Simulation summary

| Formula | Space group | Case | Functional | Calculated lowest direct band-gap energy E_dir [eV] |
|---|---|---|---|---|
| ferruccite (NaBF4) | Cmcm | at 3 GPa | PBEsol | 8.646 |